## tetragonal titanium aluminide (P4/mmm, #123), V_Ti–He complex, He at Ti vacancy, 4 Ti and 8 Al neighbours, vacancy formation included, He gas and elemental Ti references
r2SCAN+rVV10 on rescaled r2SCAN geometries results
remark: not checked against measurements; run without spin, though r2SCAN would give the crystal moments
solution energy without ZPE correction: 3.22 eV
E_sol incl. r2SCAN ZPE: 3.29 eV

## an extra Ag atom in amorphous W64B20N16, relaxed from the largest voids, mean over sites
PBEsol on r2SCAN geometries results
remark: not checked against measurements; a learned potential made the glass; the glass settled further at some sites
formation energy in the Ag-rich limit (bulk Ag reference): 1.79 eV

## Al2SiO5 with an amorphous structure, one Kr atom, at the minimum-energy site of one simulation cell, centre 2.47 Å from the closest atom of the guest-free glass, closest contact Kr···O = 2.85 Å
r2SCAN on r2SCAN+rVV10 geometries results
remark: not checked against measurements; a learned potential made the glass; bonds of the glass change; counted from a lower form of the glass
E(host + dissolved gas) − E(host) − E(free gas): 1.38 eV

## VN (P-6m2), interstitial Si
RPBE on r2SCAN geometries results
remark: not checked against measurements
Si defect formation energy (reference: elemental bulk Si): 7.79 eV

## tetragonal N5Ta4 (I4/m, #87), Mn(N) defect, lowest-energy inequivalent site
r²SCAN results
remark: not checked against measurements
Mn impurity formation energy, referenced to bulk Mn and N2: 2.97 eV

## hexagonal palladium silicide (P-62m, #189), Ir(Pd) defect, lowest-energy inequivalent site
r²SCAN results
remark: not checked against measurements
solution energy of Ir relative to bulk Ir and bulk Pd: 0.20 eV

## cobalt interstitial in amorphous TeO2, net charge +3, Fermi energy at midgap, cell average over ground-state sites
PBEsol on r2SCAN geometries results
remark: not checked against measurements; a learned potential made the glass
formation energy in the Co-rich limit (bulk Co reference): 1.06 eV
solution energy relative to a free cobalt atom: -4.76 eV

## hexagonal AlCTa2 (P63/mmc, #194), Mg(Ta) defect
PBEsol on r2SCAN geometries results
remark: not checked against measurements
solution energy of Mg relative to bulk Mg and bulk Ta: 1.69 eV

## amorphous TiSi2O6, one Ar atom, at one cell's lowest site, centred 3.08 Å from the nearest atom of the undisturbed glass, closest contact Ar to O 3.13 Å
PBE0-D3(BJ) on r2SCAN+rVV10 geometries results
remark: not checked against measurements; a learned potential made the glass
E(host + dissolved gas) − E(host) − E(free gas): -0.24 eV

## hexagonal niobium disilicide (P6222, #180), W(Nb) defect, rich limits from the elemental reference phases or the onset of spontaneous vacancy formation, neglecting secondary compound phases
RPBE on r2SCAN geometries results
remark: not checked against measurements
W impurity formation energy in the Nb-rich limit, referenced to bulk W: 0.83 eV
W impurity formation energy in the Si-rich limit, referenced to bulk W: -0.75 eV

## interstitial Y atom in phosphosilicate glass with P/Si ratio 1/8, net charge +3, Fermi energy at midgap, cell average over ground-state sites
r²SCAN results
remark: not checked against measurements; the glass is a bond-switching model
formation energy in the Y-rich limit (bulk Y reference): -0.59 eV
solution energy relative to a free yttrium atom: -4.70 eV

## hexagonal tantalum nitride (P-62m, #189), Ge(Ta) defect, lowest-energy inequivalent site
r²SCAN results
remark: not checked against measurements; may not be converged with the cell's size
solution energy of Ge relative to bulk Ge and bulk Ta: 3.90 eV